PET-OMat-S+D3(BJ) (machine-learned potential) predicts that chalcopyrite-type NaPN$_2$ has a κ$_l$,avg (300 K) of 15.56 W m⁻¹ K⁻¹, a lattice thermal conductivity perpendicular to the c axis at room temperature of 17.17 W m⁻¹ K⁻¹, a lattice thermal conductivity in the c direction at room temperature of 12.34 W m⁻¹ K⁻¹ and an isotopically pure lattice thermal conductivity κ$_{pure}$ at room temperature, averaged over x, y and z of 15.56 W m⁻¹ K⁻¹.